DFT results

r²SCAN+U run on triclinic Ba₃Ti₃O₈ (P1̄, triclinic) finished: energy of formation = -3.24 eV/atom